{"compound": "Ni-Al compound NiAl5", "space_group": "C2/m, monoclinic", "system": "Ge incorporated on the Al sublattice (GeAl) (site 1 of 3), +4.5% biaxial strain in the (001) plane (cubic {111}), 5% Ge substitution", "method": "GGA-PBEsol", "lattice parameter a [Å]": 4.927, "unit cell dimension b [Å]": 8.696, "unit cell dimension c [Å]": 4.582, "doped-site bond distance d_avg, averaged over the 12 nearest neighbours [Å]": 2.829, "change in cell volume per atom [%]": 0.025}
{"compound": "MgZn5S3Se3", "space_group": "P3m1, trigonal", "system": "In incorporated on the Zn sublattice (InZn) (site 1 of 5), sublattice concentration 1/15", "method": "GGA-PBEsol", "lattice parameter a [Å]": 3.946, "unit cell dimension c [Å]": 19.48, "doped-site bond distance d_avg, averaged over the 4 nearest neighbours [Å]": 2.668, "change in cell volume per atom [%]": 2.425}